DFT results

Task: estimate the MACE-MPA-0 (machine-learned potential) result for orthorhombic Ba3 O9 Ti2 Zr1 (Pmm2) ((010) plane strained biaxially by +3%).
Answer: volume per atom 15 Å³ per atom

Task: estimate the MACE-MPA-0 (machine-learned potential) result for rhombohedral Ba4 O12 Ru3 Ti1 (R-3m).
Answer: volume per atom 14 Å³ per atom

Q: What does DFT (r2SCAN) give for monoclinic Bi2 In5 P2 Sb1 (C2)?
A: The volume per atom is 32 Å³ per atom.

Q: What does DFT (r2SCAN) give for Sn7S6Se (R-3) (+2.25% biaxial strain in the (11-20) plane)?
A: The volume per atom is 26 Å³ per atom.

Q: What does rev-vdW-DF2 give for trigonal I6 V1 Zr1 (P-31m)?
A: The volume per atom is 37 Å³ per atom.

Q: What does DFT (r2SCAN) give for SrGe2Te3 (Immm)?
A: The volume per atom is 31 Å³ per atom.

Task: estimate the DFT (PBEsol) result for monoclinic Ni5 Sn1 (C2/m) (spin-paired calculation).
Answer: volume per atom 12 Å³ per atom

Task: estimate the r²SCAN+D3(BJ) result for C10H4Cl2N4Te4 (P21/c).
Answer: volume per atom 16 Å³ per atom